Simulation summary

1. Ba2SrRuO6 in Fm-3m: LDA+U net magnetic moment 0.16 μB per atom
2. MnV2S2Se2 in C2/m, spins parallel: MGGAC net magnetic moment 0.90 μB per atom